orthorhombic GeS2 (Fdd2), at 300 K; r²SCAN+rVV10; median speed (heat carriers along the best direction): 1.3 km/s; median lifetime (heat carriers along the best direction): 5.0 ps
HoCuGe (P63/mmc); r²SCAN + SOC (remark: The undoped crystal's own electrons and holes change the coefficient by 10 μV/K or more up to 10²¹ per cm³ at 300 K, up to 10²¹ at 600 K and up to 10²¹ at 900 K, and the second set's often at heavier doping and lower temperature too. Those values, of which some even have their sign reversed, hang on the overlap, and on giving electrons and holes the same relaxation time. r2SCAN can close a real gap. In the DFT code and without spin-orbit coupling, HSE06 gives these bands no gap); undoped carriers of each sign (300 K): 1e+21 per cm³; undoped carriers of each sign (600 K): 1.1e+21 per cm³; undoped carriers of each sign (900 K): 1.2e+21 per cm³
AgAuTe4 (P2/c), electrons; r²SCAN + SOC (remark: The undoped crystal's own electrons and holes change the coefficient by 10 μV/K or more up to 10¹⁹ per cm³ at 300 K, up to 10²⁰ at 600 K and up to 10²⁰ at 900 K, and the second set's often at heavier doping and lower temperature too. Those values, of which some even have their sign reversed, hang on the overlap, and on giving electrons and holes the same relaxation time. r2SCAN can close a real gap. HSE06 gives these bands a gap of 0.05 eV); Seebeck coefficient at 600 K (doping 1e+18 per cm³): -7 μV/K; Seebeck coefficient at 600 K (doping 1e+19 per cm³): -17 μV/K; Seebeck coefficient at 600 K (doping 1e+20 per cm³): -87 μV/K; Seebeck coefficient at 600 K (doping 1e+21 per cm³): -71 μV/K
BaPtSb (P-6m2); PBEsol + SOC; resistivity at 300 K (a): 39 μΩ cm; resistivity at 300 K (c): 410 μΩ cm